CoNiPt2 [P4/mmm] by DFT-r2SCAN → formation energy -0.14 eV per atom